Simulation summary

monoclinic C$_{20}$H$_{18}$Cr (P2$_1$/c)
functional: r²SCAN+rVV10
Bader volume averaged over Cr sites: 13.8 Å^3
Bader volume averaged over C sites: 11.2 Å^3
Bader volume averaged over H sites: 7.0 Å^3

rhombohedral AtCa$_2$Sb (R$\bar{3}$m)
functional: r²SCAN+rVV10
ΔE$_f$: -1.38 eV atom⁻¹

monoclinic H$_4$LaNO$_8$S$_2$ (P2$_1$/m)
functional: r²SCAN shifted to the HSE06 gap
direct absorption onset at α = 1 μm⁻¹: 7.65 eV
computed absorption edge offset above E$_g$: 0.15 eV
direct absorption onset at α = 10 μm⁻¹: 7.72 eV
coefficient of direct absorption for 589 nm light: 0.00 per μm
η$_{max}$ of an ideal 0.5 μm thick solar cell (direct transitions only): 0.0 %

Zr10In3Bi3 (P-62m)
functional: r2SCAN
bulk modulus B$_0$: 104 GPa

triclinic C$_{24}$H$_{22}$Cl$_2$N$_4$O$_6$ (P$\bar{1}$)
functional: r²SCAN+rVV10
2p-projected electron count per C site in the occupied bands: 2.5
mean energy of the filled carbon 2p states measured from the valence band edge: -5.91 eV
1s-projected electron count per H site in the occupied bands: 0.6
mean energy of the filled hydrogen 1s states measured from the valence band edge: -6.67 eV
2p-projected electron count per O site in the occupied bands: 4.5
mean energy of the filled oxygen 2p states measured from the valence band edge: -4.09 eV

orthorhombic Mg$_{14}$NiO$_{16}$Zn (Pmmm)
functional: r²SCAN+U shifted to the HSE06 gap
long-wavelength refractive index: 1.73
high-frequency dielectric constant: 2.99
refractive index at 589 nm: 1.75
long-wavelength birefringence: 0.014
birefringence value (Δn) at λ = 589 nm: 0.016
Abbe coefficient: 57

monoclinic BGe$_2$Os$_2$Y$_2$ (C2/m)
functional: r2SCAN
ratio of absorption cross-section to particle volume for a small sphere suspended in water at wavelengths of 400 to 700 nm: 11 μm²/μm³
ratio of absorption cross-section to particle volume for a small sphere suspended in water at wavelengths of 700 to 1350 nm: 5.7 μm²/μm³

LiVF3 (R3c)
functional: r²SCAN+U
spontaneous magnetization: 0.64 T

LiTaAs2O6 (C2)
functional: r²SCAN shifted to the HSE06 gap
refractive index approximately perpendicular to (001) at a wavelength of 589 nm: 1.93
n$_b$(589 nm): 1.95
refractive index at 589 nm in a direction 8° from the a axis: 2.12

monoclinic Ca$_2$Ga$_3$Ir$_2$ (C2/m)
functional: r2SCAN
⟨q$_{Bader}$⟩(Ca): 1.38 e
⟨q$_{Bader}$⟩(Ir): -1.56 e
⟨q$_{Bader}$⟩(Ga): 0.12 e

triclinic Li$_2$O$_6$TiV$_2$ (P$\bar{1}$)
functional: HSE06
computed direct gap E$_g$^dir: 2.64 eV

monoclinic AgZn$_2$ (C2/m)
functional: r2SCAN
D(E$_F$): 0.23 per eV per atom